Simulation summary

Formula  Symmetry  System  Functional  Remark  Result
Hf$_3$Sb  I-4  r2SCAN-relaxed structure  r2SCAN with spin–orbit coupling + Boltzmann transport with a constant relaxation time  the same calculation in r2SCAN missed its lab check on Hall coefficients for a constant mean free path; so anisotropic that a polycrystal's value can lie far from the mean  ordinary low-field Hall coefficient R$_H$ for B ∥ a at 295 K (negative for electrons) -15.8 ×10⁻¹⁰ m³/C; ordinary part of the weak-field Hall coefficient at 295 K for H//c (R$_H$ < 0 if electron-like) -6.52 ×10⁻¹⁰ m³/C; 295 K ordinary Hall coeff. (low field, avg. over directions, − for electrons, + for holes) -12.7 ×10⁻¹⁰ m³/C
GaN (wurtzite), Sc content 50% of cation sites  -  (0001) film with ε$_{xx}$ = ε$_{yy}$ = -2% in the film plane, one Ga$_{24}$Sc$_{24}$N$_{48}$ SQS supercell, all dipoles reversed together via the layered hexagonal structure  r2SCAN  not checked against measurements  ferroelectric switching barrier 308.2 meV per formula unit; E$_{reversed}$ − E$_{initial}$ (dopants fixed in place) 1.0 meV per formula unit